{"compound": "α-cristobalite SiO₂(101) surface with a single-silanol density of 4.9 nm⁻²", "system": "reaction Si-O-H* + HfCl4 → Si-O-HfCl3* + HCl (next cycle's ligand exchange; following O-H* + SiCl4 → O-SiCl3* + HCl and then O-SiCl3* + H2O → O-SiCl2(OH)* + HCl and then O-SiCl2(OH)* + H2O → O-SiCl(OH)2* + HCl and then O-SiCl(OH)2* + H2O → O-Si(OH)3* + HCl; the grafted Si is bonded to one O of the surface), slab model with a 1.63 nm² lateral cell", "method": "transition-state theory on rev-vdW-DF2//r2SCAN+rVV10", "remark": "r2SCAN+rVV10 missed its lab check on barriers", "log10(k/s⁻¹) from the adsorbed state at 100 °C": 3.6, "log10(k/s⁻¹) from the adsorbed state at 200 °C": 5.6, "log10(k/s⁻¹) from the adsorbed state at 300 °C": 6.9, "log10(k/s⁻¹) from the adsorbed state at 400 °C": 7.8}
{"compound": "H-Si(111) surface with each top Si atom singly terminated", "system": "etch step (*Si)Si(OH)3 + H2O(g) + H2O(g) → *SiH + H2O(g) + Si(OH)4(g) (H2O breaking the last Si-Si back bond, with a second H2O as the proton's relay; once the site has reacted with 2 H2O), simulation box with 1.15 nm² in-plane area", "method": "transition-state theory on rev-vdW-DF2//r2SCAN+rVV10", "remark": "r2SCAN+rVV10 missed its lab check on barriers", "log10 of the rate constant of crossing the barrier in s⁻¹ (from an intermediate, 25 °C)": -9.8, "log10 of the rate constant of crossing the barrier in s⁻¹ (from an intermediate, 250 °C)": -1.0, "log10 of the rate constant of crossing the barrier in s⁻¹ (from an intermediate, 600 °C)": 3.7}
{"compound": "otherwise H-terminated Si(001)-(2×1)", "system": "reaction H* + Br* → HBr(g) (recombinative desorption) at the two atoms of one dimer (Si-H and Ge-Br), slab model with a 2.36 nm² lateral cell", "method": "transition-state theory on r2SCAN+rVV10", "remark": "this method missed its lab check on barriers; the products lie above the transition state; the saddle may be that of another motion", "log10 of the rate constant in s⁻¹ at 400 °C": -4.4, "log10 of the rate constant in s⁻¹ at 600 °C": -0.1, "log10 of the rate constant in s⁻¹ at 800 °C": 2.6, "log10 of the rate constant in s⁻¹ at 1000 °C": 4.5}